tetragonal Ta4Ni5Sn5 (space group I-4), V_Sn× defect (9-fold site), 28-atom simulation cell; hybrid DFT (HSE06); computed gap between filled and empty levels 0.173 eV
Ag4CdGe2S7 (space group Cc), Pb substituting for Ge (site 2 of 2), 1 in 4; hybrid DFT (HSE06); computed gap between filled and empty levels 1.139 eV
Mg2C3 (space group Pnnm), Mo substituting for Mg, 1 in 16; DFT-LDA; computed gap between filled and empty levels 0.176 eV
triclinic MgAuF5 (space group P-1), In_Mg defect, 1 out of 4; DFT (PBEsol); computed gap between filled and empty levels 0.232 eV
tetragonal Tl2CdGeSe4 (space group I-42m), Ge_Se× defect, 32-atom simulation cell; DFT-LDA; computed gap between filled and empty levels 0.096 eV
SrSe2 (space group C2/c), neutral Sr interstitial, 24-atom cell; DFT (PBEsol); computed gap between filled and empty levels 0.000 eV
trigonal Ge2As2Te5 (space group P-3m1), Re_Ge defect, with 25% rhenium; r²SCAN0 (remark: doubtful: the moment doesn't fit the electron count, so bands are partly filled on this k-mesh); computed gap between filled and empty levels 0.000 eV; net spin moment of the cell 1.889 μB; largest spin moment on one atom 2.008 μB
orthorhombic Ag2ZnI4 (space group Pmn2_1), Bi_Zn defect, 1 out of 4; MS-PBEl; computed gap between filled and empty levels 0.704 eV
cubic Li2CaGe (space group Fm-3m); DFT (PBEsol); computed gap between filled and empty levels 0.000 eV
β-HgS (space group F-43m); vdW-DF3-opt2; computed gap between filled and empty levels 0.000 eV
rhombohedral InAlO3 (space group R3), V_In× defect (3-fold site), 40-atom simulation cell; DD-RSH-CAM; computed gap between filled and empty levels 3.970 eV; net spin moment of the cell 3 μB; largest spin moment on one atom 0.760 μB
monoclinic ZrS3 (space group P2_1/m), Co_S defect (site 1 of 3), 1 out of 24; hybrid DFT (HSE06); computed gap between filled and empty levels 0.529 eV; net spin moment of the cell 1 μB; largest spin moment on one atom 1.672 μB
Sr2CuP2O8 (space group C2/m), Si substituting for P, 1 in 4; hybrid DFT (HSE06) (remark: not the ground state); computed gap between filled and empty levels 1.692 eV; net spin moment of the cell 1 μB; largest spin moment on one atom 0.758 μB
trigonal SnGe8Si3 (space group P3m1), P_Ge defect (site 1 of 8), 1 out of 32; WC; computed gap between filled and empty levels 0.000 eV
cubic perovskite RbUO3, Na_Rb defect, 1 out of 8; hybrid DFT (HSE06); computed gap between filled and empty levels 3.404 eV; net spin moment of the cell 8 μB; largest spin moment on one atom 0.874 μB
tetragonal Y4CSn2 (space group I4/mmm), V_C× defect, 35-atom simulation cell; HISS (remark: doubtful: the moment doesn't fit the electron count, so bands are partly filled on this k-mesh); computed gap between filled and empty levels 0.000 eV; net spin moment of the cell 1 μB; largest spin moment on one atom 0.073 μB